First-principles data

PW91 predicts that BaCaSb4 (Pm) has a computed E$_g$ of 0.00 eV. GW (G₀W₀@PBE) gives CuAu-ordered AsGa$_2$P ((100) in-plane biaxial strain of +2%) a computed E$_g$ of 1.12 eV. In experiments on unstrained GaP0.5As0.5 (alloy, F-43m), the band gap is 2.05 eV. GW (G₀W₀@PBE) predicts that O$_6$Sc$_2$SnSr (R32, #155) (P = 8 GPa) has a computed E$_g$ of 2.47 eV. PBE gives ZnCdSc4Se8 (C2) (on the lattice of ZnCdIn4Se8) a computed E$_g$ of 1.81 eV. revTPSS gives PdPtSi$_4$Ti$_2$ (Pm, #6) a computed E$_g$ of 0.00 eV. r2SCAN+rVV10 gives strontium hafnium oxide (Imma, #74) a computed E$_g$ of 4.53 eV. In experiments on SrHfO3 (cubic perovskite, Pm-3m), the band gap is 6.1 eV. HSE06@PBE gives AlGaSb$_2$ (P$\bar{4}$m2, #115) a computed E$_g$ of 0.87 eV. LDA gives Ge$_4$N$_8$SiZr (R3m, #160) a computed E$_g$ of 1.86 eV. GW (G₀W₀@PBE) gives Hf$_3$SSe$_5$ (P3m1, #156) a computed E$_g$ of 0.92 eV. GW (G₀W₀@PBE) gives zinc blende cadmium(II) selenide (F$\bar{4}$3m, #216) ((001) in-plane biaxial strain of +2%) a computed E$_g$ of 1.14 eV. Measurements on unstrained CdSe (sphalerite, F-43m) find a band gap of 1.7 eV (300 K, direct). PBEsol predicts that Ga$_4$S$_3$Se (P3m1, #156) has a computed E$_g$ of 1.37 eV. r2SCAN predicts that copper indium oxide (P3m1, #156) has a computed E$_g$ of 0.00 eV. PBEsol predicts that Cd$_5$S$_4$Se (Cm, #8) ((010) in-plane biaxial strain of +2%) has a computed E$_g$ of 0.66 eV. HSE06@PBE gives a 2D sheet of InSbSeTe$_2$ (remark: doubtful: the step to a band edge, which was taken from another method's bands, may not hold here) a computed E$_g$ of 0.46 eV. HSE03 predicts that YLaCl6 (P-6) (+2% biaxial strain in the (0001) plane) has a computed E$_g$ of 5.15 eV. GFN1-xTB (tight binding) predicts that S$_7$SeW$_4$ (P3m1, #156) ((0001) in-plane biaxial strain of -0.5%) has a computed E$_g$ of 1.36 eV. r2SCAN predicts that a 2D sheet of cadmium diiodide has a computed E$_g$ of 2.92 eV. PBE0 gives Ag$_2$AlH$_8$Y (I$\bar{4}$, #82) a computed E$_g$ of 2.31 eV. PBEsol gives scheelite-type calcium wolframate a computed E$_g$ of 4.09 eV. PBE+D4 predicts that AlAs$_4$B$_3$ (Pmm2, #25) has a computed E$_g$ of 0.19 eV. PW91 gives KLaO$_6$Sn$_2$ (P4/mmm, #123) a computed E$_g$ of 1.33 eV. HSE06@PBE predicts that AsNa$_3$Se$_4$ (P$\bar{4}$2$_1$c, #114) has a computed E$_g$ of 1.36 eV. r2SCAN gives O$_6$SnSr$_2$Ti (Pmm2, #25) (same cell size and shape as Ba$_2$TiSnO$_6$) a computed E$_g$ of 2.41 eV. GW (G₀W₀@PBEsol) gives zinc-blende ZnS (F-43m) (+0.5% biaxial strain in the (001) plane) a computed E$_g$ of 3.29 eV. Measurements on unstrained ZnS (sphalerite, F-43m) find a band gap of 3.6 eV (at Γ).